{"compound": "reaction of the HF2⁻ anion with Ga(OH)2(H2O)–PH2 (model compound for GaP) that cleaves the Ga–P linkage in water", "system": "3 additional explicit water molecules, 1 M etchant, pathway in which the metal first binds the incoming group", "method": "LC-ωPBE-D3(BJ)/SMD//B3LYP-D4", "remark": "this method missed its lab check; in ωB97M-V/SMD it lies below a neighboring minimum, so is no barrier from that side; includes the metal's uptake of water; the metal may hold too few waters", "Gibbs energy of the third transition state relative to the separated reactants (Ga-P breaks, 25 °C) [kJ/mol]": -5.2}
{"compound": "Hf0.5Zr0.5O2:(Lu,Ta) in the polar Pca2₁ phase, on 6.25% and 6.25% of cation sites respectively", "system": "zero pressure, one Hf14Zr14Lu2Ta2O64 SQS", "method": "hybrid DFT (HSE06)", "remark": "not checked against measurements", "computed band gap (counting any defect levels) [eV]": 5.36}